Simulation summary

Q: What does r²SCAN give for Nb3FeS6 [P6322]?
A: The dNN(Fe–S) is 2.45 Å and the dNN(Nb–S) is 2.48 Å.

Q: What does r²SCAN+rVV10 give for YBiSe3 [R3m] (at 300 K)?
A: The phononic part of the thermal conductivity is 3.0 W/mK, the lattice thermal conductivity κ_pure of isotopically pure material is 3.1 W/mK, the κph with boundary scattering for 100 nm grains is 2.0 W/mK, the lattice contribution to the thermal diffusivity is 2.2 mm²/s, the isochoric heat capacity per unit volume is 1.40 MJ/(m³ K) and the heat-capacity-weighted phonon–phonon linewidth in per cent of frequency is 1.7.

Task: estimate the HSE06 + spin-orbit coupling result for Lu3BiO3 [C2/m].
Answer: Seebeck coefficient α (undoped, direction of maximum σ, T = 300 K) 834 μV/K, Seebeck coefficient α (undoped, direction of maximum σ, T = 600 K) 460 μV/K, Seebeck coefficient α (undoped, direction of maximum σ, T = 900 K) 338 μV/K, intrinsic thermopower along the second most conductive direction at room temperature -99 μV/K, intrinsic thermopower along the second most conductive direction at 600 K -74 μV/K and intrinsic thermopower along the second most conductive direction at 900 K -65 μV/K

Q: What does r²SCAN give for AlSiP [R3m]?
A: The frequency of the strongest IR mode is 437 cm⁻¹, the absolute infrared intensity of the most intense band is 447 km/mol, the total IR intensity is 1035 km/mol and the highest polar longitudinal optical phonon frequency is 504 cm⁻¹.

Task: estimate the r²SCAN result for β-Ca2SiO4 [P21/c] (at 600 K).
Answer: third-order force as a percentage of the second-order force for classical thermal displacements 21, percentage of the inverse lifetime of heat-carrying phonons due to four-phonon collisions 21 and percentage of κ_lat carried by phonon coherences 46

Q: What does r²SCAN give for scheelite-type LaAsO4?
A: The electron Fröhlich coupling constant is 2.87, the conduction-band polaron binding energy is 164 meV, the electron effective mass including polaronic renormalisation is 1.4 mₑ, the Fröhlich electron-phonon coupling parameter for holes is 7.39 and the averaged LO-phonon energy ELO is 55 meV.

Task: estimate the r²SCAN+rVV10 result for sudovikovite (PtSe2).
Answer: rms displacement of Pt along c at 298 K 0.105 Å, r.m.s. amplitude of thermal vibration of Pt transverse to the c-axis at T = 298 K 0.064 Å, rms displacement of Se along c at 298 K 0.105 Å and r.m.s. amplitude of thermal vibration of Se transverse to the c-axis at T = 298 K 0.079 Å

Q: What does r²SCAN give for Li3GaSiO5 [Pna21]?
A: The Li a-axis RMS displacement at 298 K is 0.102 Å, the rms displacement of Li along the b axis at 298 K is 0.101 Å, the rms displacement of Li along c at 298 K is 0.107 Å, the Ga a-axis RMS displacement at 298 K is 0.068 Å, the rms displacement of Ga along the b axis at 298 K is 0.073 Å and the rms displacement of Ga along c at 298 K is 0.070 Å.